First-principles data

## nickel arsenide in P6₃/mmc, constrained to the MnAs lattice
SCAN results
density of electronic states g(E) within roughly 0.2 eV on either side of the Fermi level: 0.569 states/eV per atom
average electron speed at the Fermi level: 5.730 10⁵ m/s
maximum site-projected spin moment: 0.027 μB

## CsCl-type CuTi
PW91 results
remark: doubtful
density of electronic states g(E) within roughly 0.2 eV on either side of the Fermi level: 0.778 states/eV per atom
spin polarization around the Fermi energy: -3.35 %

## TaTiSiGe in Pmmn
LAK results
density of electronic states g(E) within roughly 0.2 eV on either side of the Fermi level: 0.409 states/eV per atom

## ordered TaSi₀.₅Ge₀.₅ in Pmmm
r2SCAN results
density of electronic states g(E) within roughly 0.2 eV on either side of the Fermi level: 0.408 states/eV per atom

## Ag₃Li in Cmmm, constrained to the AuAg₃ lattice
LDA results
density of electronic states g(E) within roughly 0.2 eV on either side of the Fermi level: 0.306 states/eV per atom
average electron speed at the Fermi level: 10.42 10⁵ m/s

## Bi2Te3-type In2Te3 in R-3m, +1.2% biaxial strain in the (0001) plane
LDA results
density of electronic states g(E) within roughly 0.2 eV on either side of the Fermi level: 0.299 states/eV per atom

## HfWCGe in R3m
PBEsol results
density of electronic states g(E) within roughly 0.2 eV on either side of the Fermi level: 0.382 states/eV per atom
average electron speed at the Fermi level: 4.325 10⁵ m/s

## Pb4GeCSn2 in Pm
PBE results
density of electronic states g(E) within roughly 0.2 eV on either side of the Fermi level: 0.393 states/eV per atom

## CuTa in R3̄m, (0001) biaxial strain, ε∥ = +2.25%, ε⊥ = 0
PBEsol results
density of electronic states g(E) within roughly 0.2 eV on either side of the Fermi level: 0.767 states/eV per atom
average electron speed at the Fermi level: 5.115 10⁵ m/s
average in-plane stress (tensile positive): 8.687 GPa

## CoFe in R-3m, at 7.5 GPa
r2SCAN results
density of electronic states g(E) within roughly 0.2 eV on either side of the Fermi level: 0.771 states/eV per atom
average electron speed at the Fermi level: 3.600 10⁵ m/s
spin polarization around the Fermi energy: -66.22 %
maximum site-projected spin moment: 2.808 μB
measured: Fe0.5Co0.5 (alloy) at ambient pressure: ordered moment = 2.9 μB (for Fe, neutron diffraction)

## VNbN₂ in Pmma, biaxial ε∥ = +1.5%, (010) plane
rev-vdW-DF2 results
density of electronic states g(E) within roughly 0.2 eV on either side of the Fermi level: 0.304 states/eV per atom

## zirconium ditelluride, sheet
PBEsol results
density of electronic states g(E) within roughly 0.2 eV on either side of the Fermi level: 0.341 states/eV per atom

## Ni₃PtSiGe₃ in Pm, biaxial ε∥ = +0.8%, (001) plane
PBE results
density of electronic states g(E) within roughly 0.2 eV on either side of the Fermi level: 0.302 states/eV per atom
energy difference ΔE with respect to the unstrained lattice: 1.282 meV atom⁻¹
average in-plane stress (tensile positive): 1.755 GPa

## LaRu3Si2 in P6/mmm
PBEsol results
density of electronic states g(E) within roughly 0.2 eV on either side of the Fermi level: 0.908 states/eV per atom

## body-centered cubic titanium
LDA results
density of electronic states g(E) within roughly 0.2 eV on either side of the Fermi level: 2.045 states/eV per atom
average electron speed at the Fermi level: 3.264 10⁵ m/s

## BiGaPd₃S₂ in R3̄m, biaxial ε∥ = +1.5%, (101̄0) plane
PBE results
density of electronic states g(E) within roughly 0.2 eV on either side of the Fermi level: 0.428 states/eV per atom
energy difference ΔE with respect to the unstrained lattice: 1.912 meV atom⁻¹
average in-plane stress (tensile positive): 1.158 GPa